Computed values

wurtzite BeO, Ag interstitial
functional: r2SCAN
remark: this charge state isn't settled
shortest Ag–Be bond length, q = -3: 2.05 Å
shortest Ag–O bond length, q = -4: 2.05 Å